Calculated properties

According to RPBE, P at the Σ27 (115)[1-10] symmetric tilt grain boundary in fcc Cu (one solute atom per 1.00 nm²) (remark: only its sign in r2SCAN was checked against measurements) has an effect of solute on work of separation, per solute atom, Rice-Wang (positive = cohesion-enhancing, negative = embrittling), ground-state solute site on either fracture surface of -0.83 eV.
According to r²SCAN, potassium diffusion by exchange with a vacancy in Au [Fm-3m, No. 225] (on Au's site, paired with a vacancy of Au) has a Bader charge on K in the most stable configuration of 0.73 e, a magnetic moment of K in the lowest-energy state of 0 μB, a ΔV_rel (ground state) of 8.0 Å3 and a shortest K-Au distance in the lowest-energy state of 2.93 angstrom.
At the GGA-PBEsol level, Si diffusion along the Σ3 (110) twist grain boundary in bcc Mo (remark: the same calculation in r2SCAN missed its lab check) shows an Em of the substitutional Si–Mo vacancy pair along [1-12] of 1.31 eV, an Em of the substitutional Si–Mo vacancy pair along [1-1-1] of 1.31 eV, an Em(Si_i) along [1-12], interstitial or interstitialcy of 1.29 eV and an Em(Si_i) along [1-1-1], interstitial or interstitialcy of 1.73 eV.
According to r²SCAN, an extra Y atom in amorphous La2O3 (charge +3, Fermi level at mid-gap, mean over cells' lowest sites) (remark: not checked against measurements; a learned potential made the glass; the glass settled further in some cells) has an insertion energy relative to bulk Y of -6.71 eV and a solution energy relative to a free Y atom of -10.82 eV.
According to r²SCAN+rVV10, a shorted capacitor of wurtzite Al0.67Sc0.33N (0001) between Mo(110) electrodes (8 cation planes thick, ordered alloy with zigzag chains of the rarer cation, bcc Mo strained to fit the film, abrupt single-domain model, with Al in place of the metal of the electrode's first plane at its top interface, polarized toward the top interface) (remark: not checked against measurements; an electrode reconstructed) has a zero-field out-of-plane polarisation of the structure at the film centre, referenced to the layered hexagonal structure of 108.7 μC/cm2, a displacement field D in the middle of the film of 109.6 μC/cm2 and an out-of-plane lattice strain in the center of the film relative to bulk under the same in-plane strain of 0.5 %.
At the G0W0@ωB97X-D3(BJ)//ωB97X-D3(BJ) level, gaseous Ti(vinyl)(OMe)3 (name: trimethoxo(vinyl)titanium) (remark: not checked against measurements) shows a binding energy of the occupied level numbered 13 from the HOMO, degenerate sets counted once of 21.9 eV, a binding energy of the occupied level numbered 14 from the HOMO, degenerate sets counted once of 23.3 eV and a binding energy of the occupied level numbered 15 from the HOMO, degenerate sets counted once of 30.1 eV.
According to ωB97X-D3(BJ), the gas-phase ligand exchange AlH(CH3)2 + SnCl4 → AlH(CH3)Cl + Sn(CH3)Cl3 has an activation entropy at 298 K and 1 bar relative to the separated reactants on the singlet surface of -180.6 J/(mol K) and a zero-point energy correction to the activation enthalpy from separated reactants (singlet pathway) of 7.3 kJ mol⁻¹.
At the HSE06 on r²SCAN geometries level, an O atom (bonded to 3 In and 1 Zn; 3.47 Å from the defect) at an O vacancy (charge 0; the missing O was bonded to 3 In and 1 Zn; nearest metals Zn at 1.6 Å, In at 2.0 Å, In at 2.0 Å, In at 2.9 Å and In at 3.1 Å) in indium zinc oxide (amorphous, 1 In per 1 Zn) (remark: such values missed their lab check; a learned potential made the glass) shows a ¹⁷O quadrupolar coupling constant C_Q of -2.74 MHz.